{"compound": "MoS4W", "system": "free-standing 2D crystal, +1.5% in-plane uniaxial strain perpendicular to the shortest lattice vector", "method": "PBEsol", "electron band mass [m_e]": 0.38}
{"compound": "Ba2ZrPbO6", "space_group": "P4/mmm", "method": "r2SCAN", "electron band mass [m_e]": 0.22}
{"compound": "monoclinic Ag6GeMoS8", "space_group": "Pm, No. 6", "method": "r2SCAN+rVV10", "electron band mass [m_e]": 0.98}
{"compound": "monoclinic GeN4Si2", "space_group": "P21/m, No. 11", "method": "GLLB-SC", "electron band mass [m_e]": 0.41}
{"compound": "rhombohedral Ge5Si3", "space_group": "R3m, No. 160", "system": "[0001] axis strained uniaxially by +1.5%", "method": "GFN1-xTB (tight binding)", "remark": "doubtful: the gap is so narrow that the bands may be inverted", "electron band mass [m_e]": 0.27}
{"compound": "orthorhombic BrI2PbRb", "space_group": "Pmmm, No. 47", "system": "P = 2 GPa", "method": "PBEsol", "electron band mass [m_e]": 0.22}
{"compound": "orthorhombic CaH4Sr", "space_group": "Pmn21, No. 31", "method": "PBE+D3(BJ)", "electron band mass [m_e]": 0.86}
{"compound": "orthorhombic N2OTi2", "space_group": "Cmc21, No. 36", "method": "PBE+U", "electron band mass [m_e]": 0.99}
{"compound": "Mo2S3Se", "system": "free-standing 2D crystal, -1.5% uniaxial strain along the shortest lattice vector", "method": "GFN1-xTB (tight binding)", "electron band mass [m_e]": 0.56}
{"compound": "Cd3MgSe3Te", "space_group": "P3m1", "system": "+0.5% uniaxial strain along [11-20]", "method": "GLLB-SC", "electron band mass [m_e]": 0.13}
{"compound": "orthorhombic Hf3O8Sn", "space_group": "Pmm2, No. 25", "system": "[100] axis strained uniaxially by +2%", "method": "PBEsol", "electron band mass [m_e]": 0.43}
{"compound": "InTaC2", "space_group": "P63mc", "method": "PBEsol", "electron band mass [m_e]": 0.53}
{"compound": "alpha-AlF3", "space_group": "R-3c", "system": "at 8 GPa", "method": "mBJ", "electron band mass [m_e]": 0.62}
{"compound": "fluorite hafnium(IV) oxide", "system": "P = 6 GPa", "method": "MS2", "electron band mass [m_e]": 0.83}
{"compound": "trigonal HgS2Zn", "space_group": "P3m1, No. 156", "method": "r2SCAN", "electron band mass [m_e]": 0.10}
{"compound": "orthorhombic AgI3KNa", "space_group": "Pmm2, No. 25", "method": "PBE+D3", "electron band mass [m_e]": 0.27}
{"compound": "tetragonal LaO6RbSn2", "space_group": "P4/mmm, No. 123", "method": "PBE", "electron band mass [m_e]": 0.18}
{"compound": "trigonal AlBGa2P4", "space_group": "P3m1, No. 156", "method": "LDA", "electron band mass [m_e]": 0.24}
{"compound": "monoclinic InKP2S7", "space_group": "C2, No. 5", "system": "+3% equibiaxial strain in (010)", "method": "PBEsol", "electron band mass [m_e]": 1.20}
{"compound": "monoclinic BMgNaO3", "space_group": "C2/c, No. 15", "system": "[100] axis strained uniaxially by -1%", "method": "GLLB-SC", "electron band mass [m_e]": 0.53}
{"compound": "monoclinic MgO3Zn2", "space_group": "Cc, No. 9", "method": "PBEsol", "electron band mass [m_e]": 0.23}
{"compound": "trigonal AuCu2I3", "space_group": "P3m1, No. 156", "system": "[11-20] axis strained uniaxially by +2.4%", "method": "PBE+D4", "electron band mass [m_e]": 0.10}
{"compound": "monoclinic Ge3O8Sn", "space_group": "C2/m, No. 12", "system": "[001] axis strained uniaxially by +1%", "method": "RPBE", "electron band mass [m_e]": 0.24}
{"compound": "triclinic GeS3SeSn", "space_group": "P1, No. 1", "system": "+1.5% equibiaxial strain in (001)", "method": "optB86b-vdW", "electron band mass [m_e]": 0.35}